Calculated properties

SrInRhO4 in P6_3mc, No. 186; r2SCAN meta-GGA; mass density 6.52 g cm⁻³; formation energy with respect to competing phases 316 meV/atom; energy of cohesion 4.61 eV/atom
BaGeO2(SO4) in P-1, No. 2; r2SCAN+rVV10; mass density 4.33 g cm⁻³; formation energy with respect to competing phases 76 meV/atom; energy of cohesion 5.17 eV/atom
Ce2MnSe4 in P2_1, No. 4; r2SCAN meta-GGA; mass density 5.73 g cm⁻³; formation energy with respect to competing phases 54 meV/atom; energy of cohesion 4.84 eV/atom
Mn2O(PO4) in C2/c, No. 15; r2SCAN+U; mass density 4.04 g cm⁻³
Cs2EuO2 in P-3m1, No. 164; r2SCAN meta-GGA; mass density 5.07 g cm⁻³; formation energy with respect to competing phases 28 meV/atom; energy of cohesion 3.80 eV/atom; density of states at the Fermi level 0.93 per eV per atom
CuGeC in P-3m1, No. 164; r2SCAN meta-GGA; mass density 6.12 g cm⁻³; formation energy with respect to competing phases 346 meV/atom; energy of cohesion 4.78 eV/atom; density of states at the Fermi level 0.26 per eV per atom
(NO2)(PO3) in P6_3/m, No. 176; r2SCAN+rVV10; mass density 2.22 g cm⁻³; formation energy with respect to competing phases 265 meV/atom; energy of cohesion 4.15 eV/atom
HfMoO4 in P-4m2, No. 115; r2SCAN+U; mass density 8.89 g cm⁻³; formation energy with respect to competing phases 23 meV/atom
GeSiS in C222, No. 21; r2SCAN+rVV10; mass density 3.24 g cm⁻³; formation energy with respect to competing phases 48 meV/atom; energy of cohesion 4.31 eV/atom; density of states at the Fermi level 0.02 per eV per atom
NbRhGe in Pnma, No. 62; r2SCAN meta-GGA; mass density 9.66 g cm⁻³; formation energy with respect to competing phases -109 meV/atom; energy of cohesion 5.92 eV/atom; density of states at the Fermi level 0.20 per eV per atom
Ti3FeCo2N in Fd-3m, No. 227; r2SCAN meta-GGA; mass density 6.52 g cm⁻³; formation energy with respect to competing phases 25 meV/atom; energy of cohesion 5.50 eV/atom; density of states at the Fermi level 0.50 per eV per atom
Cr2ZnN in P63/mmc; DFT (PBEsol); mass density 7.17 g cm⁻³; formation energy with respect to competing phases 80 meV/atom; density of states at the Fermi level 0.74 per eV per atom
In2RuO6 in P2/c, No. 13; r2SCAN meta-GGA; mass density 6.89 g cm⁻³; formation energy with respect to competing phases 84 meV/atom; energy of cohesion 4.47 eV/atom
CuO in I41/acd; r2SCAN+U; mass density 6.79 g cm⁻³ [experimental value: CuO (monoclinic, C2/c): density 6.4 g/cm³ (298 K)]
VAu3 in Pm-3m, No. 221; r2SCAN+rVV10; mass density 15.84 g cm⁻³; energy of cohesion 4.09 eV/atom; density of states at the Fermi level 0.655 per eV per atom
Er2Fe14Co3 in R-3m, No. 166; r2SCAN meta-GGA; mass density 8.41 g cm⁻³; formation energy with respect to competing phases 34 meV/atom; density of states at the Fermi level 0.48 per eV per atom